Calculated properties

compound  case  functional  remark  conduction band minimum below the vacuum level [eV]
GeSb₂Se₄  two-dimensional crystal, -1% in-plane uniaxial strain perpendicular to the shortest lattice vector  DFT-LDA  doubtful  4.7
bismuth(III) oxyiodide (BiOI)  two-dimensional crystal, uniaxially strained by +1% along a shortest lattice vector  GGA-PBE  -  4.9
VAsBr  sheet  GGA-PBE  doubtful: the smearing may have much effect on the result  3.9
Sn₂BiNbO₆  two-dimensional crystal  GGA-PBEsol  -  2.8
MgH₂O₂  two-dimensional crystal  DFT-LDA  -  0.7
CdTeMoO₆  two-dimensional crystal  PBE0@PBE  -  3.9
WMoS4  sheet  GGA-PBEsol  -  4.1
Sn3PbS2Se2  sheet, +1.5% biaxial strain in its plane  optB88-vdW  doubtful  3.4